* SrReO₄ (strontium rhenium oxide) (P2₁/c): r²SCAN net magnetic moment μ 0.00 μ_B/atom
* La17ZrZn17AlSi18 (Pmm2): r²SCAN net magnetic moment μ 0.00 μ_B/atom
* chalcopyrite CuGaS2 (I-42d): r²SCAN net magnetic moment μ 0.00 μ_B/atom
* LiAg₃Te₂ (lithium silver telluride) (P2₁/c): r²SCAN net magnetic moment μ 0.00 μ_B/atom
* Mg₂₂Li₂N₇F₂₅ (P4/mmm): r2SCAN+rVV10 net magnetic moment μ 0.00 μ_B/atom
* Pt₄AlGe₃ (platinum aluminum germanide) (Pm): r²SCAN net magnetic moment μ 0.00 μ_B/atom
* CaCl₂ (calcium chloride) (Pa3̄): r²SCAN net magnetic moment μ 0.00 μ_B/atom
* Ag2CdSnTe3S (Cm): r2SCAN+rVV10 net magnetic moment μ 0.00 μ_B/atom